Relaxed structures from a DFT study of Hf on Al's site next to N on O's site in Al2O3 (R-3c)

They can include metastable forms and reference structures, such as a clean host or a free molecule. Learned potentials proposed many of the starting structures, and made any amorphous part.

A periodic cell (Al75HfNO113, charge -1, net moment 1 μB), relaxed in r2SCAN:
190
Lattice="4.7594 10.9914 -4.332 7.1392 -9.6175 -4.332 -11.8986 -1.3739 -4.332" pbc="T T T"
O -0.726 -1.474 -11.92
O 1.655 0.098 -11.905
O -0.938 1.376 -11.906
Al -0.001 0.008 -11.072
Al 0.006 -2.739 -10.588
Al -2.379 1.381 -10.592
Al 2.389 1.369 -10.582
O -1.653 -2.794 -9.762
O -4.023 1.261 -9.752
O 3.11 2.861 -9.754
O 0.922 4.119 -9.753
O -1.554 -5.203 -9.723
O -3.842 -4.107 -9.741
O 0.944 -4.106 -9.742
O 3.114 -2.851 -9.744
O -4.031 -1.257 -9.749
O 0.731 -1.258 -9.746
O 5.484 -1.261 -9.746
O -1.455 0.014 -9.748
O 3.301 -0.007 -9.736
O 0.732 1.263 -9.748
O 5.493 1.258 -9.742
O -1.657 2.86 -9.74
O -3.838 4.123 -9.746
O -1.659 5.389 -9.735
Al -4.816 -5.457 -8.881
Al 0.049 -5.482 -8.887
Al 2.378 -1.37 -8.9
Al 7.137 -1.365 -8.909
Al -2.378 -1.349 -8.909
Al -4.752 2.743 -8.91
Al -0.002 2.749 -8.904
Al 4.758 2.744 -8.91
Al -2.381 6.869 -8.902
Al -4.8 -8.237 -8.428
Al -2.363 -4.092 -8.421
Al 2.388 -4.107 -8.422
Al -4.751 -0.012 -8.429
Al 0.006 0.006 -8.421
Al 4.754 0.001 -8.418
Al 9.521 0.012 -8.43
Al -2.378 4.124 -8.418
Al 2.379 4.119 -8.433
Al -4.757 8.234 -8.422
O -3.118 -8.369 -7.579
O -0.726 -6.766 -7.607
O -3.303 -5.492 -7.601
O 1.464 -5.489 -7.579
O -5.504 -4.228 -7.577
O -0.716 -4.219 -7.556
O 4.012 -4.222 -7.574
O -3.102 -2.631 -7.579
O 1.65 -2.631 -7.579
O 6.392 -2.619 -7.584
O -5.664 -1.392 -7.592
O -0.915 -1.368 -7.578
O 3.834 -1.371 -7.576
O 8.585 -1.332 -7.585
O -3.101 -0.112 -7.585
O 1.655 -0.112 -7.587
O 6.403 -0.103 -7.581
O -5.445 1.474 -7.585
O -0.732 1.489 -7.59
O 4.031 1.483 -7.593
O 8.784 1.489 -7.586
O 1.457 2.75 -7.593
O 6.216 2.747 -7.589
O -3.291 2.75 -7.579
O -5.469 4.015 -7.587
O -0.731 4.013 -7.589
O 4.034 4.013 -7.6
O 8.775 4.013 -7.574
O -7.854 5.624 -7.59
O -3.109 5.607 -7.577
O 1.652 5.608 -7.595
O -5.676 6.871 -7.577
O -0.925 6.867 -7.588
O -3.107 8.126 -7.578
O -0.907 -9.643 -7.536
O -5.521 -6.752 -7.535
Al -2.383 -6.876 -6.765
Al 9.52 -2.682 -6.765
Al -7.083 1.333 -6.754
Al -7.157 -6.869 -6.727
Al 2.378 -6.872 -6.738
Al -4.753 -2.751 -6.738
Al 0.007 -2.74 -6.729
Al 4.748 -2.742 -6.735
Al -2.37 1.374 -6.741
Al 2.382 1.38 -6.732
Al 7.137 1.379 -6.742
Al -4.755 5.497 -6.738
Al 0.001 5.497 -6.747
Al 4.755 5.489 -6.744
Al -2.373 9.604 -6.727
Al 2.376 -9.623 -6.258
Al -0.005 -5.49 -6.253
Al 4.752 -5.495 -6.252
Al -7.131 -1.381 -6.253
Al -2.369 -1.378 -6.26
Al 2.375 -1.362 -6.252
Al 7.127 -1.367 -6.258
Al -4.747 2.749 -6.259
Al 4.762 2.751 -6.263
Al -2.38 6.87 -6.256
Al 2.376 6.858 -6.251
Al 7.133 6.869 -6.257
Al -4.771 -5.508 -6.249
Hf -9.53 2.699 -6.164
Al 0.009 2.752 -6.249
O 0.908 1.341 -5.465
O 3.123 2.631 -5.461
O 5.52 4.238 -5.451
O 0.714 4.267 -5.453
O 0.707 6.788 -5.45
O 3.091 -8.138 -5.414
O 0.915 -6.87 -5.425
O 5.608 -6.911 -5.433
O -1.654 -5.608 -5.427
O 3.097 -5.606 -5.415
O 7.597 -5.593 -5.36
O -8.792 -4.022 -5.409
O -4.03 -4.021 -5.422
O 0.729 -4.012 -5.408
O 5.442 -3.986 -5.404
O -6.212 -2.756 -5.414
O -1.456 -2.75 -5.413
O 3.281 -2.737 -5.408
O -8.789 -1.515 -5.407
O -4.009 -1.505 -5.413
O 0.725 -1.49 -5.414
O 5.479 -1.477 -5.414
O -6.314 0.061 -5.428
O -1.652 0.106 -5.422
O 3.108 0.109 -5.413
O -8.415 1.148 -5.371
O -3.823 1.373 -5.416
O 5.688 1.377 -5.42
O -6.389 2.631 -5.409
O -1.646 2.638 -5.414
O -4.027 4.237 -5.415
O -1.472 5.504 -5.419
O 3.306 5.484 -5.422
O 5.489 6.76 -5.417
O 3.104 8.348 -5.414
O 0.92 9.622 -5.42
Al 4.737 -8.255 -4.578
Al -2.379 -4.125 -4.575
Al 2.373 -4.121 -4.571
Al -9.53 -0.03 -4.559
Al -4.721 -0.021 -4.575
Al 0.001 0.002 -4.576
Al 4.755 0.008 -4.572
Al -2.381 4.126 -4.571
Al 2.361 4.09 -4.56
Al 4.756 8.243 -4.574
Al 2.373 -6.867 -4.091
Al -4.758 -2.757 -4.09
Al -0.003 -2.749 -4.085
Al 4.734 -2.739 -4.088
Al -7.106 1.323 -4.08
Al -2.387 1.374 -4.095
Al 2.365 1.393 -4.069
Al -0.013 5.512 -4.104
Al 4.777 5.494 -4.107
O 1.646 -5.382 -3.256
O -0.922 -4.126 -3.251
O -3.106 -2.863 -3.256
O -3.3 -0.008 -3.253
O 1.448 -0.024 -3.252
O -0.763 1.231 -3.252
O 4.066 1.231 -3.261
O -3.127 2.859 -3.26
N 1.601 2.86 -3.3
O -0.971 4.145 -3.26
O 3.987 4.081 -3.314
O 1.619 5.541 -3.321
O 3.826 -4.12 -3.244
O 1.645 -2.862 -3.243
O -5.479 -1.277 -3.24
O -0.735 -1.276 -3.247
O 4.027 -1.271 -3.24
O -5.475 1.252 -3.243
Al -0.038 2.738 -2.46
Al -2.38 -1.383 -2.41
Al 2.375 -1.376 -2.404
Al -0.003 0 -1.923
O 0.918 -1.381 -1.081
O -1.659 -0.123 -1.082
O 0.703 1.468 -1.05
